Crystal  System  Functional  Remark  Bi 4f core-level shift with respect to Bi_Si in the +1 charge state [eV]
silicon-I  complex formed by a substitutional Bi impurity and a substitutional Sn impurity, charge +1, atom: Bi with 3 Si at 2.60 to 2.61 Å and 1 Sn at 2.79 Å, part of the defect  PBEsol ΔSCF on r²SCAN geometries  such values missed their lab check, which had only other elements; one k-point can split like atoms by about 0.3 eV; the frozen core may make Bi's shifts too large  -0.12